Simulation summary

We ran r2SCAN meta-GGA on Y$_3$InS$_6$ [Pnnm] and found that its electron effective mass m$_n$* (density of states) is 0.70 m_0, its conduction-band effective DOS at 300 K is 1.5e+19 per cm³, its energy distance from the lowest conduction band to the next is 0.00 eV, its effective mass (holes) is 1.4 m_0, its density of states effective mass of holes is 1.5 m_0 and its effective valence band density of states (300 K) is 4.7e+19 per cm³. We ran r²SCAN+rVV10 on C$_{16}$H$_{13}$BF$_2$O$_3$ [P-1] and found that its electron effective mass m$_n$* (density of states) is 6.6 m_0, its conduction-band effective DOS at 300 K is 4.3e+20 per cm³, its energy distance from the lowest conduction band to the next is 0.39 eV, its effective mass (holes) is 6.7 m_0, its density of states effective mass of holes is 7.1 m_0 and its effective valence band density of states (300 K) is 4.8e+20 per cm³.